Calculated properties

With r2SCAN meta-GGA, we obtain for Ca1 Hf1 O1 (Cmcm) (remark: the magnetic order is undecided) a magnetic moment of 0.0 μB/atom. Calculations on Fe8O9(OH)6 (C2) with r2SCAN+U+rVV10 yield a calculated direct band gap of 2.39 eV.